- a-InGaZnO4, In atom (neighbours O at 2.07, 2.16, 2.21 and 2.21 Å; nearest metal In at 3.08 Å; 1.99 Å from the defect) with the most spin in its sphere at an O vacancy (charge +1; the missing O was bonded to 3 In and 1 Ga; nearest metals In at 2.0 Å, In at 2.1 Å, In at 2.4 Å, Ga at 2.4 Å and Ga at 2.9 Å): r²SCAN (remark: a learned potential made the glass; this form is never the stable one in HSE06) spin-up minus spin-down s-electron count in the atomic PAW sphere 0.139 electrons, p-electron spin moment of the atom within its PAW sphere 0.092 electrons, atomic d spin population ρd within the PAW radius 0.005 electrons